First-principles data

crystal  case  theory  remark  result
TiN(111), with a full layer of NH in the places of the next N versus amorphous SiO2 with 4.1 OH per nm²  initial uptake of MoOCl4 with no inhibitor, precursor partial pressure 10 Pa  transition-state theory on r2SCAN+rVV10 (no better than guessing on published processes)  this method missed its lab check on sticking probabilities; first steps on ideal surfaces, not a film's selectivity; one patch of a glass that a learned potential made; the slab has a lower form; this approach missed its lab check on selectivity; uptake on NH-covered TiN may be too high  log10 uptake-rate selectivity of NH-covered TiN over SiO₂ at 250 °C 1.2; log10 uptake-rate selectivity of NH-covered TiN over SiO₂ at 400 °C 1.8; log10 uptake-rate selectivity of NH-covered TiN over SiO₂ at 550 °C 2.3
hydroxylated (0001) surface of hexagonal La₂O₃ with 10.0 OH groups per nm²  reaction O-H* + Ru(EtCp)2 → O-Ru(EtCp)* + EtCpH (Ru(EtCp)2 = bis(ethylcyclopentadienyl)ruthenium), supercell area of 1.20 nm²  ωB97M-V//r2SCAN+rVV10  not checked against measurements; the slab has a lower form; the surface has many forms, and lower ones may exist  reaction energy from the separated reactants to the adsorbed products 1.29 eV; reaction energy to the fully separated products, referenced to the separated reactants 1.93 eV; gaseous product desorption energy 0.64 eV
bare Co(0001)  reaction CoCp(CO)2 → Co(C5H5)(CO)* + CO* (CoCp(CO)2 = dicarbonyl(cyclopentadienyl)cobalt) at a full inhibitor layer of (dimethylamino)trimethylsilane (bound by SiMe3(NMe2) → SiC5H14N* + ½ H2; 2.0 per nm²), 1.47 nm² cell, gas at 10 Pa  transition-state theory on r2SCAN+rVV10  not checked against measurements; from a constrained structure, not a true saddle; with estimated vibrations  kB T² d ln k/dT for the reaction from the adsorbed state at 250 °C 0.25 eV; log10 A (s⁻¹), reaction from the adsorbed state, 250 °C 13.1; log10(k/s⁻¹) from the adsorbed state at 250 °C 10.7; log10 kr (reverse reaction, kr in s⁻¹) at 250 °C 8.7; lg(rf / s⁻¹) per site, reverse reaction excluded, T = 250 °C 4.2
amorphous HfO2 with 6.7 OH per nm²  reaction O-H* + ZnEt2 → O-ZnEt* + C2H6 (ZnEt2 = diethylzinc) at a full inhibitor layer of aniline (bound by aniline + OH* → C6H6N* + H2O; 4.2 per nm²), 1.19 nm² cell, gas at 10 Pa  transition-state theory on HSE06-D3(BJ)//r2SCAN+rVV10  not checked against measurements; one patch of a glass that a learned potential made; with estimated vibrations  kB T² d ln k/dT for the reaction from the adsorbed state at 250 °C 1.35 eV; log10(k/s⁻¹) from the adsorbed state at 250 °C -1.9; log10 kr (reverse reaction, kr in s⁻¹) at 250 °C -5.7; log10 of the reaction probability per surface collision at 250 °C -14.0
amorphous SiO₂ surface bearing 4.1 OH groups per nm²  reaction RuCpEt(CO)2 → Ru(C5H5)Et(CO)* + CO (RuCpEt(CO)2 = dicarbonyl(cyclopentadienyl)(ethyl)ruthenium) at a full inhibitor layer of acetic acid (bound by AcOH + OH* → C2H3O2* + H2O; 3.4 per nm²), less one molecule per cell,, lateral cell area 1.45 nm², under 10 Pa of gas  transition-state theory on optB88-vdW//r2SCAN+rVV10  not checked against measurements; an unconfirmed saddle; one patch of a glass that a learned potential made; the slab has a lower form; with estimated vibrations  log10(k/s⁻¹) from the adsorbed state at 250 °C -7.4
H-terminated 4H-SiC(0001) (one H per surface Si atom)  reaction Si-H* + RuO4 → Si-(RuO4·H)*, lateral cell area 0.98 nm², under 10 Pa of gas  transition-state theory on r2SCAN+rVV10  this method missed its lab check on sticking probabilities; on the hexagonally stacked one of this polytype's two terraces; with estimated vibrations  common logarithm of the net per-site reaction rate in s⁻¹ at 150 °C, competition from other reactions ignored -1.7; common logarithm of the net per-site reaction rate in s⁻¹ at 250 °C, competition from other reactions ignored -1.1; common logarithm of the net per-site reaction rate in s⁻¹ at 350 °C, competition from other reactions ignored -0.7; common logarithm of the net per-site reaction rate in s⁻¹ at 450 °C, competition from other reactions ignored -0.4
disordered RuO2 layer on Ru(0001), with 3.8 OH per nm² (a model of ruthenium's native oxide), carrying the product of O-H* + MoO2Br2 → O-MoO2Br* + HBr  H2 adsorbed, supercell area of 1.57 nm²  rev-vdW-DF2//r2SCAN+rVV10  not checked against measurements; its electronic state is in doubt; one patch of a glass that a learned potential made  molecular E_ads, negative for exothermic adsorption -0.10 eV
amorphous WO3 with 4.1 OH per nm² (a model of tungsten's native oxide)  reaction C6H11* + H2O → C6H12O + H* at a full inhibitor layer of 3-hexyne (bound by hexyne + H* → C6H11*; 2.7 per nm²), 1.46 nm² cell, gas at 10 Pa  transition-state theory on rev-vdW-DF2//r2SCAN+rVV10  r2SCAN+rVV10 missed its lab check on layers' densities and losses; an approximate top, which may be no true saddle; one patch of a glass that a learned potential made; with estimated vibrations  log10(k/s⁻¹) from the adsorbed state at 250 °C -7.7
β-Si₃N₄(0001) with Si-H and NH surface densities of 6.0 and 6.0 nm⁻²  reaction MoF6 → MoF5* + F* (opening one of the surface's Si-N bonds), lateral cell area 1.50 nm², under 10 Pa of gas  transition-state theory on r2SCAN+rVV10  this method missed its lab check on sticking probabilities; includes a rearrangement of the surface; the adsorbed molecule has a nearly broken bond; the path was followed in a higher electronic state; the product can fall back, so it assumes a further step that takes 1 s; with estimated vibrations  common logarithm of the net per-site reaction rate in s⁻¹ at 150 °C, competition from other reactions ignored -27.0; common logarithm of the net per-site reaction rate in s⁻¹ at 250 °C, competition from other reactions ignored -20.4; common logarithm of the net per-site reaction rate in s⁻¹ at 350 °C, competition from other reactions ignored -17.4; common logarithm of the net per-site reaction rate in s⁻¹ at 450 °C, competition from other reactions ignored -15.3
bare NiSi(010), in the setting Pnma, whose b is the shortest axis  reaction MoO2Cl2 → MoO2Cl* + Cl* at a full inhibitor layer of butanethiol (bound by BuSH → C4H9S* + H*; 4.4 per nm²), less one molecule per cell,, 1.13 nm² cell  rev-vdW-DF2//r2SCAN+rVV10  not checked against measurements; from a constrained structure, not a true saddle; the reference layer relaxed to a lower form; the slab has a lower form; the top may be a constrained point on the way into the layer  ETS relative to the separated reactants -0.36 eV; shift of the transition-state energy by the inhibitor, inhibited less uninhibited surface, each at its best site 1.40 eV
bare Pt(111) surface  reaction C2H3O2* → CH3* + CO2 at a full inhibitor layer of acetic acid (bound by AcOH → C2H3O2* + ½ H2; 7.2 per nm²), supercell area of 1.67 nm²  rev-vdW-DF2//r2SCAN+rVV10  r2SCAN+rVV10 missed its lab check on layers' densities and losses  reaction energy with products adsorbed 0.23 eV; ΔE_rxn to the separated products 0.43 eV; gaseous product desorption energy 0.20 eV
bare W(110)  reaction [C4H9S]* + Mo(PhEt)2 → [C4H9S]Mo(PhEt)* + PhEt (Mo(PhEt)2 = bis(ethylbenzene)molybdenum) at a full inhibitor layer of butanethiol (bound by BuSH → C4H9S* + ½ H2; 6.1 per nm²), less one molecule per cell,, 1.48 nm² cell, gas at 10 Pa  transition-state theory on optB88-vdW//r2SCAN+rVV10  not checked against measurements; from a constrained structure, not a true saddle; the reference layer relaxed to a lower form; with estimated vibrations  log10(k/s⁻¹) from the adsorbed state at 250 °C -40.5
wz-CoO(0001) with 5.7 bridging OH nm⁻², as a model of the native oxide on cobalt  tetrakis(dimethylamido)hafnium adsorbed on a full inhibitor layer of 3-hexyne (bound by hexyne + H* → C6H11*; 2.8 per nm²), lateral cell area 1.40 nm², under 10 Pa of gas  transition-state theory on r2SCAN+rVV10  not checked against measurements; with estimated vibrations  log10 of the equilibrium site occupancy (fraction of sites) by the intact molecule at 250 °C, neglecting reactions -10.2
distorted cubic TaN(100), bare  reaction Hf(NMe2)4 → C8H23HfN4* + H* (by C-H scission, with the H going to the surface's N; Hf(NMe2)4 = tetrakis(dimethylamido)hafnium), supercell area of 1.54 nm²  r2SCAN+rVV10  this method missed its lab check on barriers; a structure isn't fully relaxed; includes a rearrangement of the surface; the ideal slab's distortion is peculiar to this cell  transition-state energy relative to the adsorbed state 1.44 eV
bare Cu(111) surface  reaction [C2H4S2]H* + Ru(EtCp)2 → [C2H4S2]Ru(EtCp)* + EtCpH (Ru(EtCp)2 = bis(ethylcyclopentadienyl)ruthenium) at a full inhibitor layer of 1,2-ethanedithiol (bound by ethanedithiol → C2H5S2* + ½ H2; 6.1 per nm²), less one molecule per cell,, lateral cell area 1.48 nm², under 10 Pa of gas  transition-state theory on r2SCAN+rVV10  not checked against measurements; the reference layer relaxed to a lower form; with estimated vibrations  kB T² d ln k_des/dT for the gaseous product at 250 °C 2.21 eV; base-10 logarithm of the Arrhenius A factor for release of the gaseous product from the surface, in s⁻¹, at 250 °C 17.7; log10 of the desorption rate constant of the gaseous product in s⁻¹ at 250 °C -3.6
bare Ru(0001) surface  reaction [C5H14NSi]* + CoCp2 → C5H5* + [C5H14NSi]Co(C5H5)* (CoCp2 = bis(cyclopentadienyl)cobalt) at a full inhibitor layer of (dimethylamino)trimethylsilane (bound by SiMe3(NMe2) → SiC5H14N* + ½ H2; 1.9 per nm²), lateral cell area 1.57 nm², under 10 Pa of gas  transition-state theory on optB88-vdW//r2SCAN+rVV10  not checked against measurements; from a constrained structure, not a true saddle; its electronic state is in doubt; with estimated vibrations  log10(k/s⁻¹) from the adsorbed state at 250 °C -25.5